DFT results

HISS gives a near-interfacial H_i defect in the SiO2-on-Si(001) structure (model #2) (1.9 Å into the Si from interface 2, bonded to 2 Si at charge +1, bonded to 1 Si at charge -1) (remark: one site in one model; the same calculation in HSE06 missed its lab check) an ε(+1/0) − E_VBM, Si of 0.76 eV and an ε(0/-1) − E_VBM, Si of 1.19 eV.